{"formula": "Si dangling bond (two Si and one O back bonds) near the interface of HfO2 on Si(001) with a SiO2 interlayer", "case": "0.5 Å into the Si from interface 4, the lower (001) face of Si against SiO2, total charge 0, reaction: Si• + H2 → Si-H + H", "xc": "r2SCAN+rVV10", "remark": "one path at one site in one model; the same calculation in HSE06 missed its lab check", "reaction energy referenced to isolated reactants, with the products fully separated [eV]": 1.00}
{"formula": "a Si dangling bond (backed by three O) near the interface of SiO2 on Si0.5Ge0.5(001) strained to Si", "case": "3.6 Å into the amorphous SiO2 from interface 2, total charge 0, reaction: Si• + HF → Si-F + H", "xc": "RPBE", "remark": "one path at one site in one model; not checked against measurements", "reaction energy referenced to isolated reactants, with the products fully separated [eV]": -0.68}
{"formula": "interfacial Si dangling bond with two Si and one Ge neighbours at HfO2/SiO2 on Si0.5Ge0.5(001) coherently strained to Si", "case": "0.6 Å into the Si0.5Ge0.5 from interface 4, the lower (001) face of Si0.5Ge0.5 against SiO2, total charge 0, reaction: Si• + H2 → Si-H + H", "xc": "RPBE", "remark": "one path at one site in one model; the same calculation in HSE06 missed its lab check", "reaction energy referenced to isolated reactants, with the products fully separated [eV]": 1.52}
{"formula": "trivalent Ge center back-bonded to two Ge atoms and one O atom near the Ge(001)/HfO2 interface", "case": "0.4 Å into the Ge from interface 2, the lower (001) face of Ge against HfO2, total charge 0, reaction: Ge• + H2 → Ge-H + H", "xc": "LC-ωPBE", "remark": "one path at one site in one model; not checked against measurements", "reaction energy referenced to isolated reactants, with the products fully separated [eV]": 1.22}
{"formula": "Ge dangling bond with three Ge back-bonds in the near-interface region of Ge(111) covered by GeO2", "case": "0.9 Å into the Ge from interface 2, total charge 0, reaction: Ge• + H2 → Ge-H + H", "xc": "r2SCAN", "remark": "one path at one site in one model; not checked against measurements", "reaction energy referenced to isolated reactants, with the products fully separated [eV]": 1.54}
{"formula": "Si₂Ge≡Si• defect at the SiO2/Si0.75Ge0.25(110) interface, Si0.75Ge0.25 pseudomorphic to Si", "case": "0.8 Å into the Si0.75Ge0.25 from interface 2, total charge 0, reaction: Si• + HF → Si-F + H", "xc": "RPBE", "remark": "one path at one site in one model; not checked against measurements", "reaction energy referenced to isolated reactants, with the products fully separated [eV]": 0.96}